{"compound": "PtSnS4", "system": "nanosheet, +2% biaxial strain in its plane", "method": "PBE", "electron affinity [eV]": 4.94}
{"compound": "Ga4Te2SeS", "system": "nanosheet, -2.4% biaxial strain in its plane", "method": "LDA", "remark": "doubtful", "electron affinity [eV]": 3.95}